DFT results

Calculations on a (331)-oriented surface of Rb2B12H12 [Fm-3] (H (out of BH) termination above H (out of BH2), BH (out of B2H), H (out of BH), B (out of BH), B (out of B2H), B, RbH, BH (out of BH2), BH, B (out of BH) and BH2, from the bulk band edges) with r2SCAN yield a conduction band minimum below the vacuum level of 1.45 eV.
Calculations on a (11-20)-oriented surface of NiKCl3 [P63cm] (KCl termination above 2 Cl, from the bulk band edges) with r²SCAN+U yield a conduction band minimum below the vacuum level of 3.08 eV.
Calculations on an O atom occupying an As lattice site in Ga4ZnAs4S [R3m] (site 3a at 0 0 0.95) with r²SCAN with HSE06 band edges yield a number of unpaired electrons in the +1 charge state of 0.00, a number of unpaired electrons in the 0 charge state of 1 and a number of unpaired electrons in the -1 charge state of 0.00.
Calculations on Cl migration by the interstitial mechanism in Ga2O3 (β-phase, charge +1) with HSE06 (remark: this method missed its lab check) yield a migration barrier along [0 1 0] of 0.31 eV.
Calculations on a Sm atom occupying an Ag lattice site in AgK2SbS4 [Pnn2] with DD-RSH-CAM (remark: 4f levels left out) yield an E(0/2+) - E_VBM of 1.62 eV and an E_CBM - E(0/2+) of 1.48 eV.
Calculations on a (10-1)-oriented surface of Ca3Ge2P4 [P21/c] (Ge termination above GeP, from the bulk band edges) with HSE06 yield a conduction band minimum below the vacuum level of 3.02 eV.
With HSE06, we obtain for the In–Sn complex (In_Ga–Sn_Ga) in wurtzite GaN a complex binding energy ((In_Ga-Sn_Ga)• from In_Ga× + Sn_Ga•, energy released on pairing) of -0.03 eV.
With r2SCAN, we obtain for a random alloy of Mg0.625Cr0.375S [Fm-3m] a volume of 17.2 Å³ per atom.
Calculations on a Pd self-interstitial in PdCaP2O7 [Imma] (in the growth that favours it most) with r²SCAN with HSE06 band edges (remark: further charges may be stable) yield a defect formation energy ΔH_D,q (q = +1, E_F = E_V) of 1.95 eV and a defect formation energy ΔH_D,q (q = 0, E_F = E_V) of 2.97 eV.
Calculations on an Ag atom occupying an Al lattice site in wurtzite AlN [P63mc] (in the growth that favours it most) with r²SCAN with HSE06 band edges yield a formation energy ΔE_f with the Fermi level at the center of the bandgap of 5.28 eV.
Calculations on a (11-1)-oriented surface of V2Se9 [C2/c] (Se termination above Se and Se, from the bulk band edges) with r²SCAN+rVV10 yield an ionization potential (IP) of 5.06 eV.
With r2SCAN, we obtain for a (101)-oriented surface of CuYOSe [P4/nmm] (Y termination above CuO) a calculated E_g(surface) of 1.35 eV.
With r²SCAN+U, we obtain for the (001) surface of Sr2NiUO6 [P21/c] (ending in half a plane of Sr2O2 over 2 O, from the bulk band edges) a conduction band minimum below the vacuum level of 1.80 eV.
Calculations on a chemically disordered alloy of CuB0.25In0.75S2 [I-42d] with HSE06 yield a calculated band-gap energy of 1.60 eV.
Calculations on a (10-11)-oriented surface of WC-type NbN (N termination above Nb and, on the other side, Nb termination above N) with r2SCAN yield an averaged surface energy E_surf of 3.04 J m⁻² and a mean surface stress (f_xx + f_yy)/2 (tension positive) of 4.4 N/m.
With r²SCAN+rVV10, we obtain for a (0001)-oriented surface of AlNa3K6Sb4 [P63/mmc] (a half-occupied layer of Sb termination above 3 K) an isotropic part of the surface stress tensor (positive for tension) of 0.1 N/m.